DFT results

tetragonal NaPoSe$_{2}$(101) slab (space group I4$_{1}$/amd), 16.0 Å slab / HSE06 (remark: doubtful) / DOS within ~0.2 eV of E$_{F}$: 0.261 states/eV per atom
tetragonal LaMnFeSi$_{2}$ (space group I$\bar{4}$m2) / r²SCAN / DOS within ~0.2 eV of E$_{F}$: 0.592 states/eV per atom / spin polarisation near the Fermi level: -39.25 % / max. atomic spin moment m$_{s}$: 3.597 Bohr magnetons
monoclinic Ru$_{2}$Si(001) slab (space group C2/m), 21.7 Å slab / HSE12s / DOS within ~0.2 eV of E$_{F}$: 0.426 states/eV per atom
tetragonal HfNbSn(001) slab (space group I4/mmm), 7.6 Å slab / BEEF-vdW / DOS within ~0.2 eV of E$_{F}$: 0.619 states/eV per atom